| Crystal | Space group | System | Theory | Remark | Result |
|---|---|---|---|---|---|
| sulfur atom replacing nickel at the Σ3 [1-10](112) symmetric tilt grain boundary in NiAl of CsCl type | - | substituting on the most open Ni site, one solute atom per 0.80 nm² | r²SCAN | not checked against measurements | solute segregation energy, referenced to a substitutional site in bulk NiAl (negative values favour segregation) -0.35 eV |
| the gas-phase dissociation GeCl4(NHMe2)⁻ → GeCl3(NHMe2) + Cl⁻ | - | - | ωB97M-V//ωB97X-D3(BJ) | not checked against measurements | fragmentation energy at 0 K 1.61 eV |
| InP | F-43m | under a constant hydrostatic tension of 2 GPa, in tension along [100], other stresses relaxed, stress and strain counted from the hydrostatic state | r²SCAN | - | lateral strain ε_lat parallel to [010] at 30% axial extension -5.3 %; lateral strain ε_lat parallel to [010] at 32.5% axial extension -5.7 %; lateral strain ε_lat parallel to [010] at 35% axial extension -6.1 %; lateral strain ε_lat parallel to [010] at 37.5% axial extension -6.5 %; lateral strain ε_lat parallel to [010] at 40% axial extension -7.2 % |
| adsorbate-free β-Ga2O3(010) | - | ligand transfer O* + SOCl2 → O-SOCl* + Cl*, which hands Cl to a top Ga atom (originally bonded to 3 O), 1.37 nm² cell | RPBE//r2SCAN+rVV10 | not checked against measurements; a barrierless path may exist; the surface is metastable, as it has a lower form | activation energy from the adsorbed state 0.03 eV; relative energy of the transition state, with the separated reactants as zero -0.08 eV; reverse reaction barrier 1.38 eV |
| an isolated pair of neutral Zn and Re atoms | - | lowest electronic state found, relative to the separate atoms | scalar-relativistic r2SCAN | not checked against measurements | E_int at R = 0.8 Å 440.9 eV; E_int at R = 0.9 Å 264.0 eV |
| C | Fd-3m | defect pair of substitutional aluminum and a hydrogen interstitial defect (Al(C)–H(i)), charge 0, Cs symmetry | r²SCAN | - | H–C bond length at the defect 1.099 Å; net integrated spin magnetization 0 μB |
| rutile TiO2 with 1 Zr for Ti in 8 formula units | - | (001) film at +2% biaxial strain, space group P1 | PBEsol | not checked against measurements | strain-induced energy change ΔE from the zero-stress state 23.5 meV per formula unit; average in-plane stress (tensile positive) 5.4 GPa |
| isolated neutral Kr–Sr diatomic system | - | lowest electronic state found, head-on collision, by centre-of-mass energy | scalar-relativistic ωB97M-V | not checked against measurements | closest-approach distance at 1 eV 2.640 Å; closest-approach distance at 3 eV 2.272 Å; closest-approach distance at 10 eV 1.898 Å; closest-approach distance at 30 eV 1.558 Å; closest-approach distance at 100 eV 1.192 Å; closest-approach distance at 300 eV 0.891 Å |